crystal & space group & system & theory & remark & result \\
\hline
titanium tantalum silicide (TiTaSi) & P4/nmm, no. 129 & - & optB88-vdW & - & density of states within about 0.2 eV of the Fermi level 0.584 states/eV per atom \\
scandium gallium phosphide (Sc$_{2}$GaP) & Cmcm, no. 63 & +0.5% biaxial strain in the (001) plane & MACE-MPA-0 (machine-learned potential) & - & lowest optical phonon at the zone centre (negative if imaginary) 80.22 cm⁻¹ \\
Al$_{3}$CuP$_{2}$S$_{2}$ & P-4m2, no. 115 & - & HSE12 & - & calculated smallest direct gap 2.586 eV \\
ordered NbSe$_{0.5}$S$_{0.5}$ & Pmm2, no. 25 & - & WC & doubtful: it includes the strain energy of another functional's geometry & energy of mixing from NbS and NbSe in the P-6m2 structure -9.372 meV/atom \\
Ca4SSe3 & Cmmm & -2.4% biaxial strain in the (001) plane & hybrid DFT (HSE06) & - & calculated smallest direct gap 2.885 eV \\
lanthanum cobalt phosphide (LaCoP) & I4$_{1}$md, no. 109 & +1.6% biaxial strain in the (001) plane & hybrid DFT (HSE06) & - & volume 18.9 Å³/atom \\
Ta-Ir compound TaIr$_{3}$ & P6$_{3}$/mmc, no. 194 & - & hybrid DFT (HSE06) & doubtful: it includes the strain energy of another functional's geometry & energy of formation -0.85 eV/atom \\
A15 AuTa$_{3}$ & - & +1% uniaxial strain along [001] & MACE-MPA-0 (machine-learned potential) & - & energy relative to the unstrained cell 1.242 meV/atom; uniaxial stress, positive in tension 2.259 GPa \\
Hf$_{2}$GeN$_{4}$ & I-42d, no. 122 & -1.2% uniaxial strain along [001] & DFT (r2SCAN) & - & volume 12.7 Å³/atom \\
Ba$_{4}$Te$_{3}$O & Pm-3m, no. 221 & - & GW (G0W0@HSE06) & - & calculated band gap 1.73 eV \\
nickel selenide (NiSe$_{2}$) & P-3m1, no. 164 & +1.2% biaxial strain in the (0001) plane & r²SCAN+D3(BJ) & - & strain normal to the (0001) plane -1.458 % \\
RbAgZnO2 & I4mm & - & DFT-PBEsol & - & density of states within about 0.2 eV of the Fermi level 0.087 states/eV per atom \\
ZnAgSO$_{4}$F & C2/c, no. 15 & - & hybrid DFT (HSE06) & - & mean distance from the Ag site to its 5 nearest neighbours 2.501 Å \\
Au-Sn-In compound AuSn$_{2}$In & I-4m2, no. 119 & - & hybrid DFT (HSE06) & - & density of states within about 0.2 eV of the Fermi level 0.346 states/eV per atom; mean Fermi velocity 12.07 10⁵ m/s \\
SrIrCuZn & R3m & - & PET-OMAD-S (machine-learned potential) & - & shear modulus (Hill average) 29.67 GPa; Young's modulus (Hill average) 77.90 GPa; elastic constant C11 168.8 GPa; elastic constant C12 83.72 GPa; elastic constant C13 18.60 GPa; elastic constant C33 96.26 GPa \\
strontium gold antimonide (SrAuSb) & P-6m2, no. 187 & - & MS2 & - & density of states within about 0.2 eV of the Fermi level 0.277 states/eV per atom; mean Fermi velocity 4.440 10⁵ m/s \\
lead cadmium tin telluride (Pb$_{3}$CdSn$_{2}$Te$_{6}$) & Amm2, no. 38 & - & HISS & doubtful & calculated smallest direct gap 1.451 eV \\
ordered BeSe$_{0.25}$Te$_{0.75}$ & P-4m2, no. 115 & - & TASK & - & hole mass (harmonic mean over directions) 0.321 m_e \\
Hf-Fe-Ni compound Hf$_{3}$Fe$_{2}$Ni & P4/mmm, no. 123 & - & DFT (r2SCAN) & without LO-TO splitting & top optical phonon 235 cm-1 \\
lanthanum manganese cobalt germanide (LaMnCoGe$_{2}$) & I-4m2, no. 119 & - & HSEsol & - & net moment 1.17 μB/atom \\
NaAsSe$_{3}$ & C2/m, no. 12 & - & HISS+SOC & - & calculated smallest direct gap 2.188 eV \\
chromium boride (CrB$_{4}$) & Immm, no. 71 & -0.8% uniaxial strain along [100] & AM05 & - & density of states within about 0.2 eV of the Fermi level 0.098 states/eV per atom \\
TlAlPAs & Cm & on the lattice of InAlPAs & evGW@r²SCAN & - & calculated smallest direct gap 1.145 eV \\
ordered Cd$_{0.6}$Zn$_{0.4}$S$_{0.2}$Te$_{0.8}$ & Cm, no. 8 & -3.6% biaxial strain in the (010) plane, other dimensions held & DFT-PBEsol & without LO-TO splitting & top optical phonon 320 cm-1 \\